Calculated properties

## Sc6Pd5Zn (space group Cmmm)
r2SCAN results
imaginary dielectric function ε_2 (interband only) at 3 eV: 5.6
imaginary dielectric function ε_2 (interband only) at 5 eV: 13

## AuTiHf2N (space group P4/mmm, tetragonal)
r2SCAN results
imaginary dielectric function ε_2 (interband only) at 0.5 eV: 21
imaginary dielectric function ε_2 (interband only) at 0.75 eV: 18
imaginary dielectric function ε_2 (interband only) at 1 eV: 22
imaginary dielectric function ε_2 (interband only) at 1.25 eV: 23
imaginary dielectric function ε_2 (interband only) at 1.5 eV: 26
imaginary dielectric function ε_2 (interband only) at 2 eV: 20

## In9Au2La3 (space group Immm, orthorhombic)
r2SCAN results
imaginary dielectric function ε_2 (interband only) at 0.5 eV: 66
imaginary dielectric function ε_2 (interband only) at 0.75 eV: 43
imaginary dielectric function ε_2 (interband only) at 1 eV: 39
imaginary dielectric function ε_2 (interband only) at 1.25 eV: 34
imaginary dielectric function ε_2 (interband only) at 1.5 eV: 36
imaginary dielectric function ε_2 (interband only) at 2 eV: 25

## LaMgPd (space group Pmma)
r2SCAN results
imaginary dielectric function ε_2 (interband only) at 3 eV: 8.8
imaginary dielectric function ε_2 (interband only) at 5 eV: 5.7

## Zr3Hf2YN6 (space group C2/m, monoclinic)
r2SCAN results
imaginary dielectric function ε_2 (interband only) at 0.5 eV: 75
imaginary dielectric function ε_2 (interband only) at 0.75 eV: 38
imaginary dielectric function ε_2 (interband only) at 1 eV: 12
imaginary dielectric function ε_2 (interband only) at 1.25 eV: 5.5
imaginary dielectric function ε_2 (interband only) at 1.5 eV: 3.1
imaginary dielectric function ε_2 (interband only) at 2 eV: 1.3

## Cd2Ag3Sr (space group P6/mmm, hexagonal)
r2SCAN results
imaginary dielectric function ε_2 (interband only) at 3 eV: 4.0
imaginary dielectric function ε_2 (interband only) at 5 eV: 3.9

## Zn4Y2LaSi4 (space group Immm, orthorhombic)
r2SCAN results
imaginary dielectric function ε_2 (interband only) at 3 eV: 18
imaginary dielectric function ε_2 (interband only) at 5 eV: 9.0

## Al2ZrSc (space group Pmma, orthorhombic)
r2SCAN results
imaginary dielectric function ε_2 (interband only) at 0.5 eV: 54
imaginary dielectric function ε_2 (interband only) at 0.75 eV: 36
imaginary dielectric function ε_2 (interband only) at 1 eV: 27
imaginary dielectric function ε_2 (interband only) at 1.25 eV: 25
imaginary dielectric function ε_2 (interband only) at 1.5 eV: 26
imaginary dielectric function ε_2 (interband only) at 2 eV: 21